First-principles data

The reaction HF(g) → HF(surface, split or whole) on (010) surface of β-Ga₂O₃, hydroxylated with 5.8 terminal and 5.8 bridging OH groups per nm², following adsorption of 4.4 HF per nm² (1.37 nm² surface cell) was studied in rev-vdW-DF2//r2SCAN+rVV10 (remark: not checked against measurements), where its integral reaction energy at this coverage, averaged from zero coverage equals -1.16 eV and its mean ΔE_rxn from 2.9 nm⁻² up to this coverage equals -1.21 eV.
The reaction O(surface) + Cl2(g) → 2 Cl(surface) + 1/2 O2(g) on initially bare anatase TiO2(101), after replacing 3.4 O per nm² by 2 Cl each (1.16 nm² cell) was studied in r2SCAN+rVV10 (remark: not checked against measurements), where its integral reaction energy at this coverage, averaged from zero coverage equals -0.37 eV.